Simulation summary

bixbyite indium oxide, sulfur substitutional on oxygen, charge +1, spin 1/2, about C1 symmetry, nucleus: In with 6 O at 2.16 to 2.23 Å, 3.5 Å from the atom with the most spin | PBEsol on HSE06 geometries (remark: this charge is never the stable one; the isotropic part lacks core polarization) | Fermi contact hyperfine parameter a of ¹¹⁵In -49.2 MHz | ¹¹⁵In dipolar hyperfine coupling T (A∥ = A_iso + 2T) -1.09 MHz
InGaZnO4 (space group P2/m), F on O's site next to interstitial F, Ga and Zn ordered in rows, charge +1, spin 1/2, on the O site with 2 Ga and 2 Zn at a mean 1.99 Å, about C1 symmetry, nucleus: In with 6 O at 2.16 to 2.23 Å, 5.15 Å from the atom with the most spin | PBEsol on HSE06 geometries (remark: the isotropic part lacks core polarization) | Fermi contact hyperfine parameter a of ¹¹⁵In -9.90 MHz | ¹¹⁵In dipolar hyperfine coupling T (A∥ = A_iso + 2T) -0.15 MHz